Computed values

Calculations on glide on (111) with slip vector 1/2[11̄0] in cubic indium(III) phosphide (InP) (F4̄3m, cubic) (on the shuffle plane, slip plane compressed equibiaxially by 2%) with DFT-r2SCAN (remark: not checked against measurements) yield an unstable stacking fault energy γ_usf with in-plane relaxation also allowed of 843 mJ/m² and a position of the unstable stacking fault as a fraction of the slip vector (normal and lateral relaxation) of 0.5.